Computed values

formula & space group & case & theory & remark & result \\
\hline
4H-SiC & P6$_3$mc, no. 186 & W$_{Si}$ defect, on the quasi-cubic site of Si, net spin 0 μB at charge +2 and 1 μB at charge +1 & DD-r2SCAN + one-dimensional multiphonon theory with HSE06 coupling & other routes probably dominate; such values missed their lab check badly, and real capture can be far faster & hole trapping cross-section at 300 K, direct multiphonon mechanism, trap charge +1 before capture 4.8e-22 cm² \\
monoclinic HfO$_2$ & P2$_1$/c, no. 14 & Nb$_{Hf}$-V$_{O}$ complex, on the O site with 4 Hf neighbours at a mean 2.20 Å, net spin 1 μB at charge -2 and 2 μB at charge -3, in a metastable form at charge -3 & HISS + one-dimensional multiphonon theory with HSE06 coupling & such values missed their lab check badly, and real capture can be far faster & σ$_n$(T = 300 K) for direct multiphonon capture of an electron at a defect of charge -2 7.3e-21 cm² \\
α-quartz SiO$_2$ & - & Pt$_{i}$ defect, net spin 0 μB at charge 0 and 1 μB at charge -1 & HISS + one-dimensional multiphonon theory with HSE06 coupling & one charge is never the lowest (negative U); one vibration describes it poorly; from an extrapolated curve; near or past the s-wave limit, so it only shows fast capture; such values missed their lab check badly, and real capture can be far faster & σ$_n$(T = 300 K) for direct multiphonon capture of an electron at a defect of charge 0 1.4e-14 cm² \\
wurtzite GaN & P63mc & N on Ga's site, net spin 0 μB at charge 0 and 1 μB at charge -1, in a metastable form at charge 0 & DD-r2SCAN + one-dimensional multiphonon theory with HSE06 coupling & such values missed their lab check badly, and real capture can be far faster & σ$_n$(T = 300 K) for direct multiphonon capture of an electron at a defect of charge 0 1.9e-17 cm² \\
InGaZnO$_4$ & P2/m, no. 10 & Mg$_{Zn}$-V$_{O}$ complex, with its cations ordered, on the O site with 3 In + 1 Zn neighbours at a mean 2.12 Å, net spin 1 μB at charge +1 and 0 μB at charge 0, in a metastable form at charge 0 & r2SCAN + one-dimensional multiphonon theory with HSE06 coupling & one charge is never the lowest (negative U); the pair isn't bound at some charges; near or past the s-wave limit, so it only shows fast capture; such values missed their lab check badly, and real capture can be far faster & σ$_n$(T = 300 K) for direct multiphonon capture of an electron at a defect of charge +1 5.8e-14 cm² \\
beta-Si$_3$N$_4$ & P6$_3$/m, no. 176 & Ti$_{i}$ defect, net spin 2 μB at charge 0 and 1 μB at charge -1, in a metastable form at charge 0 & DD-r2SCAN + one-dimensional multiphonon theory with HSE06 coupling & one charge is never the lowest (negative U); depends on where the coupling is taken; such values missed their lab check badly, and real capture can be far faster & σ$_n$(T = 300 K) for direct multiphonon capture of an electron at a defect of charge 0 5.2e-22 cm² \\
alpha-Al2O3 & R-3c & interstitial Rh, net spin 1 μB at charge 0 and 0 μB at charge -1 & HSE06 + one-dimensional multiphonon theory & one vibration describes it poorly; depends on where the coupling is taken; such values missed their lab check badly, and real capture can be far faster & σ$_n$(T = 300 K) for direct multiphonon capture of an electron at a defect of charge 0 1.4e-14 cm²; σ$_n$(T = 150 K) for direct multiphonon capture of an electron at a defect of charge 0 1.9e-14 cm²; σ$_n$(T = 450 K) for direct multiphonon capture of an electron at a defect of charge 0 1.3e-14 cm²; electron trapping coefficient at 300 K via direct multiphonon emission, trap charge state 0 prior to capture 2.6e-07 cm³/s; local Arrhenius activation energy of the electron-capture cross-section σ$_n$ at about 300 K, trap charge 0 before capture -0.01 eV \\
c-Si & - & Au$_{Si}$-In$_{Si}$ complex, net spin 2 μB at charge 0 and 1 μB at charge -1 & HISS + one-dimensional multiphonon theory with HSE06 coupling & the spin is unsure; from an extrapolated curve; other routes probably dominate; such values missed their lab check badly, and real capture can be far faster & σ$_n$(T = 300 K) for direct multiphonon capture of an electron at a defect of charge 0 2.6e-21 cm² \\